DFT results

SnSi4C3Ge2 [P3m1], neutral C vacancy (site 2 of 3), 30-atom cell by r²SCAN → mean radial shift ⟨Δr⟩ of the defect's first neighbours (negative if inward) -0.204 angstrom, maximum change in position of a host atom 1.306 angstrom